{"formula": "amorphous 1:4:1 indium-gallium-zinc oxide", "case": "O atom (bonded to 1 In, 2 Ga and 1 Zn; 3.97 Å from the defect) at interstitial H (charge -1; as a hydroxyl; nearest metals Ga at 2.4 Å, Zn at 2.5 Å, Ga at 2.8 Å, In at 2.8 Å and Zn at 3.0 Å)", "xc": "r2SCAN", "remark": "such values missed their lab check; a learned potential made the glass; metals trap two of the electrons, and in HSE06 such forms are almost never as stable as charge +1", "electric quadrupole coupling constant C_Q of the O-17 nucleus [MHz]": 2.94, "electric field gradient asymmetry parameter": 0.81}
{"formula": "non-crystalline Ga-Zn oxide of metal composition Ga:Zn = 1:2", "case": "O atom (bonded to 1 Ga and 2 Zn; 2.85 Å from the defect) at an O vacancy holding one H (charge -1; as H on metal; the missing O was bonded to 4 Zn; nearest metals Zn at 1.8 Å, Zn at 1.8 Å, Zn at 2.0 Å, Zn at 2.2 Å and Ga at 3.1 Å)", "xc": "r2SCAN", "remark": "such values missed their lab check; a learned potential made the glass; it may ionize in a larger cell; metals trap two of the electrons, and in HSE06 such forms are almost never as stable as charge +1", "electric quadrupole coupling constant C_Q of the O-17 nucleus [MHz]": 5.08, "electric field gradient asymmetry parameter": 0.32}
{"formula": "non-crystalline Ga-Zn oxide of metal composition Ga:Zn = 1:5", "case": "O atom (bonded to 4 Zn at 1.94 to 2.16 Å), defect-free, melt-quenched sample 6", "xc": "LAK on r²SCAN geometries", "remark": "such values missed their lab check; a learned potential made the glass", "electric quadrupole coupling constant C_Q of the O-17 nucleus [MHz]": 3.39}
{"formula": "amorphous Ga2O3", "case": "O atom (bonded to 3 Ga; 2.66 Å from the defect) (the lower in coupling of 2 such) at an O vacancy holding one H (charge -1; as H on metal; the missing O was bonded to 3 Ga; nearest metals Ga at 1.5 Å, Ga at 1.8 Å, Ga at 2.2 Å, Ga at 3.3 Å and Ga at 3.4 Å)", "xc": "HSE06 on r²SCAN geometries", "remark": "such values missed their lab check; a learned potential made the glass; metals trap two of the electrons", "electric quadrupole coupling constant C_Q of the O-17 nucleus [MHz]": 6.22}
{"formula": "non-crystalline In-Zn oxide of metal composition In:Zn = 2:1", "case": "O atom (bonded to 2 In and 2 Zn; 3.82 Å from the defect) at interstitial H (charge -1; as a hydroxyl; nearest metals Zn at 2.3 Å, In at 2.5 Å, In at 2.7 Å, In at 2.8 Å and In at 2.9 Å)", "xc": "LAK on r²SCAN geometries", "remark": "such values missed their lab check; a learned potential made the glass; it may ionize in a larger cell; metals trap two of the electrons, and in HSE06 such forms are almost never as stable as charge +1", "electric quadrupole coupling constant C_Q of the O-17 nucleus [MHz]": -2.33}
{"formula": "amorphous 1:2:1 indium-gallium-zinc oxide", "case": "O atom (bonded to 2 Ga and 1 Zn; 2.69 Å from the defect) at an O vacancy holding one H (charge +1; as H on metal; the missing O was bonded to 1 In and 2 Ga; nearest metals Ga at 1.6 Å, Ga at 2.8 Å, In at 2.8 Å, In at 2.9 Å and Zn at 3.2 Å)", "xc": "LAK on r²SCAN geometries", "remark": "such values missed their lab check; a learned potential made the glass", "electric quadrupole coupling constant C_Q of the O-17 nucleus [MHz]": 4.99}
{"formula": "non-crystalline In-Ga oxide of metal composition In:Ga = 1:2", "case": "O atom (bonded to 2 In and 1 Ga at 1.85 to 2.24 Å), defect-free, melt-quenched sample 4", "xc": "r²SCAN with semicore states", "remark": "such values missed their lab check; a learned potential made the glass; the sign means little, as η is near 1", "electric quadrupole coupling constant C_Q of the O-17 nucleus [MHz]": 3.55}
{"formula": "non-crystalline In-Zn oxide of metal composition In:Zn = 5:1", "case": "O atom (bonded to 4 In; 3.53 Å from the defect) at an O vacancy holding one H (charge +1; as H on metal; the missing O was bonded to 3 In; nearest metals In at 2.1 Å, In at 2.3 Å, In at 2.4 Å, Zn at 3.1 Å and In at 3.8 Å)", "xc": "HSE06 on r²SCAN geometries", "remark": "such values missed their lab check; a learned potential made the glass; the sign means little, as η is near 1", "electric quadrupole coupling constant C_Q of the O-17 nucleus [MHz]": -1.35}
{"formula": "amorphous 1:3:6 indium-gallium-zinc oxide", "case": "O atom (bonded to 1 In, 2 Ga and 1 Zn at 1.92 to 2.21 Å), defect-free, melt-quenched sample 5", "xc": "LAK on r²SCAN geometries", "remark": "such values missed their lab check; a learned potential made the glass", "electric quadrupole coupling constant C_Q of the O-17 nucleus [MHz]": -2.10}
{"formula": "amorphous 2:3:1 indium-gallium-zinc oxide", "case": "O atom (bonded to 2 In, 1 Ga and 1 Zn; 3.73 Å from the defect) at interstitial H (charge +1; as a hydroxyl; nearest metals Ga at 2.3 Å, In at 2.6 Å, In at 2.7 Å, In at 2.9 Å and In at 2.9 Å)", "xc": "r2SCAN", "remark": "such values missed their lab check; a learned potential made the glass", "electric quadrupole coupling constant C_Q of the O-17 nucleus [MHz]": -1.19, "electric field gradient asymmetry parameter": 0.81}
{"formula": "non-crystalline Ga-Zn oxide of metal composition Ga:Zn = 2:1", "case": "O atom (bonded to 3 Ga; 3.59 Å from the defect) at interstitial H (charge +1; as a hydroxyl; nearest metals Ga at 2.3 Å, Zn at 2.6 Å, Zn at 2.6 Å, Ga at 3.0 Å and Zn at 3.3 Å)", "xc": "LAK on r²SCAN geometries", "remark": "such values missed their lab check; a learned potential made the glass", "electric quadrupole coupling constant C_Q of the O-17 nucleus [MHz]": 4.90}
{"formula": "non-crystalline In-Zn oxide of metal composition In:Zn = 1:2", "case": "O atom (bonded to 3 Zn; 3.12 Å from the defect) at interstitial H (charge -1; as H on metal; nearest metals Zn at 1.6 Å, Zn at 1.7 Å, Zn at 3.2 Å, Zn at 3.2 Å and Zn at 3.2 Å)", "xc": "LAK on r²SCAN geometries", "remark": "such values missed their lab check; a learned potential made the glass; usually not the lowest form at this charge", "electric quadrupole coupling constant C_Q of the O-17 nucleus [MHz]": 2.54}